DFT results

molybdenum in Im$\bar{3}$m, cubic, Ru_Mo-C_i pair, 108-site supercell, 1.92 Å apart, sharing no host neighbours, C beside 5 Mo; r2SCAN; shortest C-Mo distance: 2.00 Å